First-principles data

- NbWMoSi$_{6}$ (niobium tungsten molybdenum silicide) (I4mm): DFT (PBE) average DOS within approximately ±0.2 eV of the Fermi level 0.221 states/eV per atom
- Ge2 Ni1 Pt3 Si2 (Pm): DFT (PBE) average DOS within approximately ±0.2 eV of the Fermi level 0.297 states/eV per atom
- SrHfCu$_{2}$Sb$_{4}$ (strontium hafnium copper antimonide) (P4mm), pressurized to 6 GPa: DFT (PBE) average DOS within approximately ±0.2 eV of the Fermi level 0.350 states/eV per atom
- intermetallic CoCu (P$\bar{6}$m2): optB86b-vdW average DOS within approximately ±0.2 eV of the Fermi level 1.053 states/eV per atom, Fermi-surface average of v$_{F}$ 3.033 10⁵ m/s, spin polarization P close to the Fermi level -67.51 %, maximum local spin moment 1.591 Bohr magnetons
- PbGe$_{4}$ (lead germanide) (I$\bar{4}$m2), +3.6% equibiaxial strain in (001): PW91 average DOS within approximately ±0.2 eV of the Fermi level 0.175 states/eV per atom, energy difference ΔE with respect to the unstrained lattice 15.86 meV per atom, average in-plane stress (tensile positive) 2.378 GPa
- intermetallic Zr$_{2}$Cr$_{2}$WRe (C2/m), keeping the Zr$_{2}$V$_{2}$WRe lattice: WC average DOS within approximately ±0.2 eV of the Fermi level 0.614 states/eV per atom
- intermetallic PdNi$_{2}$ (C2/c), +0.8% equibiaxial strain in (010): PW91 average DOS within approximately ±0.2 eV of the Fermi level 1.639 states/eV per atom, spin polarization P close to the Fermi level -78.79 %, maximum local spin moment 0.706 Bohr magnetons
- C4 Si2 Ta1 Ti1 (P3m1), -0.8% equibiaxial strain in (11$\bar{2}$0): DFT (PBE) average DOS within approximately ±0.2 eV of the Fermi level 0.276 states/eV per atom, energy difference ΔE with respect to the unstrained lattice 2.061 meV per atom, average in-plane stress (tensile positive) -3.159 GPa
- intermetallic Cr$_{3}$Ga (Pm$\bar{3}$n): vdW-DF2 average DOS within approximately ±0.2 eV of the Fermi level 0.686 states/eV per atom
- intermetallic Zr$_{2}$Au (I4/mmm): r2SCAN meta-GGA average DOS within approximately ±0.2 eV of the Fermi level 0.450 states/eV per atom, Fermi-surface average of v$_{F}$ 4.506 10⁵ m/s
- SnGe5Si2 (P3m1): r2SCAN meta-GGA average DOS within approximately ±0.2 eV of the Fermi level 0.055 states/eV per atom
- Ni$_{3}$PtSi$_{4}$ (nickel platinum silicide) (Pm), uniaxially strained by -2.4% along [001]: DFT (PBEsol) average DOS within approximately ±0.2 eV of the Fermi level 0.249 states/eV per atom, energy difference ΔE with respect to the unstrained lattice 3.569 meV per atom, stress along the uniaxial loading direction (positive for tension) -4.035 GPa
- intermetallic Zn$_{2}$Al$_{5}$ (C2/m), +3% equibiaxial strain in (001): r2SCAN meta-GGA average DOS within approximately ±0.2 eV of the Fermi level 0.349 states/eV per atom, average in-plane stress (tensile positive) 4.414 GPa
- FeNiGe (P63/mmc), +1.6% biaxial strain in the (11-20) plane: DFT-LDA average DOS within approximately ±0.2 eV of the Fermi level 1.140 states/eV per atom, spin polarization P close to the Fermi level -51.31 %, maximum local spin moment 1.585 Bohr magnetons
- TaNbN$_{2}$ (tantalum niobium nitride) (Imm2), uniaxially strained by +3% along [001]: AM05 (remark: doubtful) average DOS within approximately ±0.2 eV of the Fermi level 0.073 states/eV per atom
- Sr$_{2}$RuNbO$_{6}$ (strontium ruthenium niobium oxide) (P4/mmm): PW91 average DOS within approximately ±0.2 eV of the Fermi level 0.248 states/eV per atom, spin polarization P close to the Fermi level -43.04 %, maximum local spin moment 0.873 Bohr magnetons